bond-breaking step NH3* → NH2* + hydrogen adatom on molybdenum (110) with a preadsorbed CH2CHCH2 density of 1.8 nm⁻², surface cell area 1.12 nm²
functional: r2SCAN+rVV10//rev-vdW-DF2
remark: the same calculation in rev-vdW-DF2 missed its lab check on clean surfaces' barriers; any barrier to entering the layer is left out
transition-state energy referenced to the vapor-phase reactant: -0.39 eV

the reaction SiH4* → SiH3* + H* on Rh(111) precovered with 7.0 Cl per nm², 1.01 nm² cell
functional: r2SCAN+rVV10//rev-vdW-DF2
remark: the same calculation in rev-vdW-DF2 missed its lab check on clean surfaces' barriers; the slab's lower magnetic state isn't used
transition-state energy referenced to the vapor-phase reactant: -1.32 eV

SiH3N(C(CH3)(NCH3))(CH3)* → Me-amd* + SiH3* on the Ru(10-11) surface, Me-amd: N,N'-dimethylacetamidinate
functional: RPBE//rev-vdW-DF2
remark: it probably has a faster way to split; only an estimate, as no saddle converged; a reactant or product has no intact minimum
transition-state energy referenced to the vapor-phase reactant: 0.19 eV